Crystal, Symmetry, System, Method, Remark, ΔE_f [eV]
IrCo14Pt, P4/mmm, "neutral Co vacancy defect (site 2 of 5), 32-atom simulation cell, with respect to the elemental phases", r²SCAN, doubtful: it includes the strain energy of another functional's geometry, 1.7
AuAg2In, P4/mmm, "neutral Au vacancy, 32-atom cell, from the pure elements", GAM, doubtful: it includes the strain energy of another functional's geometry, 0.8
La6P3As2Bi, P-1, "neutral As interstitial, 36-atom cell, from the pure elements", PBEsol, -, 1.2
In4GaAl2As7, R3m, "neutral Al vacancy defect (site 2 of 2), 42-atom simulation cell, with respect to the elemental phases", r²SCAN, doubtful, 3.8